First-principles data

Cr-Zn-Ir compound CrZn4Ir4 (Cm); r2SCAN meta-GGA (remark: doubtful: the cell and its end members may not have kept one structure); energy relative to the composition-weighted average of CrIr8 and CrZn8 in their I4/mmm forms -112.9 meV/atom